Calculated properties

Task: estimate the HSE06 ΔSCF on r²SCAN+rVV10 geometries result for a surface Hf atom (bonded to 6 O, and to O of the adsorbate; 1.6 Å below the adsorbate-free surface's top heavy atom) beside the adsorbed product of the step O-H* + O-Hf(OH)3* → (O)2Hf(OH)2* + H2O (earlier: HfCl4 binds at O-H and loses Cl as HCl, then H2O replaces the grafted group's Cl with OH, releasing HCl (three times)) on hydroxylated (-111) surface of monoclinic HfO2 with 2.3 terminal and 2.3 bridging OH groups per nm² (surface coverage 0.76 nm⁻²) (remark: its lab check passed, but had no case like this; its calibration, in a metal, may not carry over; the product may have lower forms; less sure for a transition metal in a compound).
Answer: E_B(Hf 4f7/2) (adsorbate-free surface E_vac = 0, calibrated to one experimental line) 21.64 eV

Task: estimate the r²SCAN ΔSCF on r²SCAN+rVV10 geometries result for a Hf atom (in C6H21HfN3O4Ta; bonded to 3 N and O) of the adsorbed product of the step Ta-O-H* + Hf(NMe2)4 → Ta-O-Hf(NMe2)3* + HNMe2 (earlier: TaCl5 binds at O-H and loses Cl as HCl, then H2O replaces the grafted group's Cl with OH, releasing HCl (four times)) on α-cristobalite SiO2(101) slab with single (Q3) silanols at a coverage of 4.9 nm⁻² (surface coverage 0.61 nm⁻²) (remark: its lab check passed, but had no case like this; its calibration, in a metal, may not carry over; the product may have lower forms; less sure for a transition metal in a compound).
Answer: E_B(Hf 4f7/2) (adsorbate-free surface E_vac = 0, calibrated to one experimental line) 20.63 eV

Q: What does r²SCAN ΔSCF on r²SCAN+rVV10 geometries give for a Hf atom (bonded to 4 I, and to O of the surface) of intact adsorbed HfI4 on Si(100)-(2×1) with every dimer capped by one OH and one H, the OH groups aligned on one side of the row (surface coverage 0.85 nm⁻²) (remark: its lab check passed, but had no case like this; its calibration, in a metal, may not carry over; less sure, as electrons probably drifted into a level that the hole pulls down; less sure for a transition metal in a compound)?
A: The E_B(Hf 4f7/2) (adsorbate-free surface E_vac = 0, calibrated to one experimental line) is 21.56 eV.